HfIr (P213) by r2SCAN → mass per unit volume 16.89 g/cm^3, energy relative to competing phases 184 meV per atom, cohesive energy per atom 7.61 eV atom⁻¹, electronic density of states at the Fermi level N(E<sub>F</sub>) 0.33 per eV per atom
monoclinic Pd<sub>3</sub>K<sub>2</sub>Rb<sub>6</sub>Sb<sub>8</sub> (No. 12) by r2SCAN+rVV10 → mass per unit volume 4.67 g/cm^3, energy relative to competing phases 31 meV per atom, cohesive energy per atom 2.78 eV atom⁻¹, electronic density of states at the Fermi level N(E<sub>F</sub>) 0.11 per eV per atom
rhombohedral lutetium carbodiimide (Lu<sub>2</sub>(CN<sub>2</sub>)<sub>3</sub>) (No. 155) by HSE06 → calculated E<sub>gap</sub> 4.9 eV
tetragonal FeSmSrO<sub>4</sub> (No. 107) by r2SCAN+U → enthalpy of formation -2.9 eV atom⁻¹